First-principles data

* wadsleyite (Mg2O4Si) (Imma), (010) face, terminated by half a plane of Mg, with O beneath, from the bulk band edges: DFT-r2SCAN ionization energy 5.9 eV
* AgGaSe3Zn (010) (Cm), AgGaSe3Zn-terminated, with AgGaSe3Zn beneath, from the bulk band edges: DFT-HSE06 ionization energy 5.7 eV
* FeC6H2O4N2·2H2O (110) (P-1), terminated by 2 H, with O and FeC6H2O4N2 beneath, from the bulk band edges: r2SCAN+rVV10 ionization energy 3.8 eV
* CaFe2O14P4 (01-1) (P-1), terminated by 2 O, with O beneath, from the bulk band edges: r2SCAN+U ionization energy 8.3 eV
* weberite-type La3NbO7 (110) (Pnma), terminated by half a plane of O, with O, O, 2 O, 2 O, 2 La, La2Nb2, 2 La, 2 O, 2 O, O, O, 2 O and O beneath, from the bulk band edges: DFT-HSE06 ionization energy 6.8 eV
* CaIn2P2 (P63/mmc), (10-10) surface, ending in In (out of InP) over P (out of InP) and Ca, from the bulk band edges: DFT-r2SCAN ionization energy 3.0 eV
* beta-Mg2O7P2 (010) (C2/m), Mg-terminated, with 2 O beneath, from the bulk band edges: DFT-r2SCAN ionization energy 6.9 eV
* K3SbSe3 (110) (P213), K-terminated, with Se and 2 Se beneath, from the bulk band edges: DFT-HSE06 ionization energy 3.9 eV